Calculated properties

Calculations on Ti3TaIn2C2 (P3m1) with MACE-MPA-0 (machine-learned potential) yield a formation energy per atom of -0.65 eV per atom.

With r2SCAN+SOC, we obtain for Au8AgZn6 (R-3, rhombohedral) (remark: doubtful: it includes the strain energy of another functional's geometry) a formation energy per atom of -0.15 eV per atom.

With DFT-PBEsol, we obtain for Hf3UN4 (Pm-3m) a formation energy per atom of -1.75 eV per atom.

Calculations on ordered Ga0.75Al0.25P0.5Sb0.25As0.25 (P1, triclinic) with DFT-r2SCAN yield a formation energy per atom of -0.42 eV per atom.